Simulation summary

r²SCAN on r²SCAN+rVV10 geometries predicts that a C atom (in C4H12NO3Si; bonded to 3 H and Si) of the adsorbed product of the step O-SiMe2(NMe2)* + O3 → O-SiMe(NMe2)(OOOMe)* (earlier: SiMe2(NMe2)2 binds at O-H and loses NMe2 as HNMe2) on α-cristobalite SiO2(101) surface with 4.9 single silanol groups per nm² (0.61 nm⁻² coverage) (remark: the product may have lower forms) has a ground-state QTAIM charge of C of -0.79 e, a net Bader charge of the core-ionized carbon atom, core-hole charge included of -1.43 e and a number of electrons gained by the adsorbate on core-hole formation from Bader analysis, which overestimates the charge transfer of 0.08.
HSE gives a pair made of a H interstitial and In incorporated on the Hf sublattice in monoclinic hafnium dioxide in P2_1/c (most stable configuration of each charge state) (remark: not checked against measurements) a P_min (q = 0), lowest principal value of the elastic dipole tensor Pij (P > 0 for expansion) of 2.5 eV, an intermediate eigenvalue of the elastic dipole tensor in charge state 0 (positive for lattice expansion) of 5.6 eV and a P1 in the 0 charge state (elastic dipole principal values ordered P1 ≥ P2 ≥ P3, positive for dilatation of the crystal) of 8.6 eV.
B3LYP-D4/C-PCM predicts that F⁻-induced Si–Ge bond scission in the SiGe model cluster Si(GeH3)(OH)F-GeH3 in water (with 3 extra explicit water molecules and 1 M etchant, via an associative route) (remark: this method missed its lab check; ωB97M-V's barriers for Ge and SiGe are far above those from measured etch rates) has a free-energy increase ΔG at 25 °C between the two states identified by ωB97M-V as setting the barrier of 49.9 kJ/mol.
HSE06 ΔSCF predicts that an Al atom (bonded to 5 O at 1.81 to 1.92 Å; 2.3 Å from the defect's centre; 4.4 Å into the amorphous Al2O3 from the interface at the Ga face (0001) of GaN) at interstitial H (charge +1; 5.3 Å into the amorphous Al2O3 from the interface at the N face (000-1) of GaN) in a stack of Al2O3/GaN(0001) interface (remark: atoms' shifts narrowly missed their lab check; one small model of the interface; the glass has partly ordered; includes a wider rearrangement of the stack; the frozen core made Al's shifts 12% off in test molecules) has an Al 2p BE shift (reference: mean peak position inside the amorphous Al2O3, defect absent) of -0.04 eV.
r²SCAN gives an O atom (bonded to 2 In and 1 Ga; 2.99 Å from the defect) at an O vacancy holding one H (charge -1; as H on metal; the missing O was bonded to 4 In; nearest metals In at 2.1 Å, In at 2.2 Å, In at 2.3 Å, In at 2.4 Å and Ga at 2.7 Å) in amorphous In-Ga oxide (In:Ga = 2:1) (remark: not checked against measurements; a learned potential made the glass; it may ionize in a larger cell; metals trap two of the electrons, and in HSE06 such forms are almost never as stable as charge +1; without the cell's charged background, about 0.2 eV higher per unit of positive charge; with the core hole its sign may differ) an O 1s BE shift (initial state only) vs. mean O BE of the defect-free film of -0.29 eV and an O 1s binding energy shift in the initial-state approximation, relative to the same atom without the defect of -0.09 eV.
HSE06 ΔSCF predicts that an O atom (bonded to 3 Zr at 2.06 to 2.13 Å; 2.6 Å from the defect's centre; 2.1 Å into the amorphous ZrO2 from the interface) at interstitial H (charge -1; 0.4 Å into the amorphous SiO2 from the interface) in a stack of a-ZrO2/a-SiO2 stack (remark: atoms' shifts narrowly missed their lab check; one small model of the interface; includes a wider rearrangement of the stack) has an EB(O 1s, with defect) − EB(O 1s, same atom without defect) of -0.10 eV.
HISS predicts that interstitial-type O defect near the boundary of non-crystalline HfO2 on non-crystalline SiO2 (within amorphous HfO2, 3.4 Å off interface 2, attached to 2 O in charge state q = +2, to 4 Hf in charge state q = -2) (remark: one site in one model; includes a wider rearrangement of the stack; the defect moves or rebonds away from this site; the same calculation in HSE06 missed its lab check) has an Et − Ev (0/-2), a-HfO2 of 2.69 eV.
transition-state theory on HSE06-D3(BJ)//r²SCAN+rVV10 gives the reaction GeH3SiH3(g) + H* → GeH3* + SiH4(g) (exchange with a surface group; the molecule's Ge atom gives one of its own H atoms to the leaving group, and takes the surface's) at a surface Si atom on H:Si(111) surface (1.15 nm² surface cell) (remark: not checked against measurements) a log10 of the gas-surface reaction rate per available site (s⁻¹) at a reactant partial pressure of 1 Torr and 400 °C of -6.1, a log10 of the gas-surface reaction rate per available site (s⁻¹) at a reactant partial pressure of 1 Torr and 600 °C of -3.9, a log10 of the gas-surface reaction rate per available site (s⁻¹) at a reactant partial pressure of 1 Torr and 800 °C of -2.5, a log10 of the gas-surface reaction rate per available site (s⁻¹) at a reactant partial pressure of 1 Torr and 1000 °C of -1.6, a log10(k/s⁻¹) from the adsorbed state at 400 °C of 2.0 and a log10(k/s⁻¹) from the adsorbed state at 600 °C of 4.5.
r²SCAN on r²SCAN+rVV10 geometries predicts that a Si atom (in CH3Si; bonded to C, and to 4 Mo of the surface) of reacted SiMeCl3 (split into CH3Si (on Mo) and 3 × Cl (on Mo)) on bare Mo(110) surface (0.89 nm⁻² coverage) (remark: other products may be lower) has a ground-state QTAIM charge of Si of 0.47 e, a net Bader charge of the core-ionized silicon atom, core-hole charge included of -0.26 e and a number of electrons gained by the adsorbate on core-hole formation from Bader analysis, which overestimates the charge transfer of 1.39.
HSE06 on r²SCAN geometries gives an H atom (neighbours Ga at 1.69 Å (which has 4 O), Ga at 1.87 Å (3 O); nearest O at 2.54 and 2.59 Å) at an O vacancy holding two H (charge 0; as two H on metals; the missing O was bonded to 2 Ga and 1 Zn; nearest metals Ga at 1.7 Å, Ga at 1.9 Å, Zn at 2.0 Å, Ga at 3.0 Å and Ga at 3.2 Å) in amorphous gallium-zinc oxide (5:1 Ga:Zn) (remark: such values missed their lab check, which had only other elements; a learned potential made the glass) a ²H C_Q of 0.060 MHz and an electric-field-gradient (EFG) asymmetry η of 0.21.
r²SCAN + transition-state theory with r²SCAN vibrations gives Al6Re in Cmcm (0.2 at.% excess Re) (remark: this method missed its lab check on diffusion in compounds; a lower path may exist) an Arrhenius activation energy of the b-axis net-transport diffusion coefficient (not the tracer one) of Al at 300 °C of 1.68 eV, a lg D of Al parallel to b at 100 °C, mass-transport diffusivity rather than tracer diffusivity, D in cm² s⁻¹ of -25.2, a lg D of Al parallel to b at 300 °C, mass-transport diffusivity rather than tracer diffusivity, D in cm² s⁻¹ of -17.3, a lg D of Al parallel to b at 400 °C, mass-transport diffusivity rather than tracer diffusivity, D in cm² s⁻¹ of -15.1, a D0 of Al for net transport (not tracer), ∥ b of 0.003 cm²/s and an activation volume for net-transport (non-tracer) diffusion of Al along the b axis of 0.88 atomic volumes.
HSE gives a pair made of a N vacancy and Al incorporated on the Si sublattice in sinoite (disilicon dinitride oxide) (most stable configuration of each charge state) (remark: the pair may not be bound; the supercell may bias an open shell's anisotropy; its two charges lie on unlike sites or axes; not checked against measurements) a (-1/-2) charge transition level above the VBM at -1.5% hydrostatic volume change of 4.775 eV, a (-1/-2) charge transition level above the VBM at +1.5% hydrostatic volume change of 4.636 eV, a (-1/-2) charge transition level above the VBM at -2% biaxial strain in the (001) plane of 5.316 eV, a (-1/-2) charge transition level above the VBM at +2% biaxial strain in the (001) plane of 4.217 eV, a thermodynamic transition level ε(-1/-2) relative to the valence band maximum, uniaxial stress along [100] giving -1% strain of 4.771 eV and a thermodynamic transition level ε(-1/-2) relative to the valence band maximum, uniaxial stress along [100] giving +1% strain of 4.638 eV.
r²SCAN on HSE06 geometries predicts that Fe incorporated on the Ge sublattice in rutile germanium oxide (charge 0, spin 1, about D2h symmetry, nucleus: Fe with 6 O at 1.87 to 1.88 Å, part of the defect and with the most spin) has a Voronoi spin population of the atom of 1.756 electrons.
r²SCAN+rVV10 predicts that Zr(NMe2)4 adsorbed on hydroxylated β-Ga2O3(010), with 5.8 terminal OH and 5.8 bridging OH per nm² (coverage 0.73 per nm², reacted: ZrC8H26N4 (with H2 from the surface, on O)) (remark: not checked against measurements; other products may be lower) has an adsorption energy with surface reaction, referenced to the gas-phase molecule (exothermic negative) of -3.39 eV.
PW6B95-D3(BJ)//ωB97X-D3(BJ) predicts that the reaction VCl4(g) + SiH4(g) → V(SiH3)Cl3(g) + HCl(g) (remark: not checked against measurements) has an activation enthalpy at 298 K relative to the separated reactants on the doublet surface of 150.0 kJ/mol.
r²SCAN gives Mn substituting for Co at the Σ5 (310)[001] symmetric tilt grain boundary in fluorite CoSi2 (1.12 solute atoms per nm²) (remark: a lower structure may exist) a minimum Mn-Si distance of 2.38 Å, a minimum Mn-Co distance of 2.51 Å, a Bader charge qB of the Mn impurity of 0.59 e, a segregation-induced normal expansion of the grain boundary, relative to the undecorated boundary of 0.02 Å and a magnetic moment at the Mn solute site of 3.08 μ_B.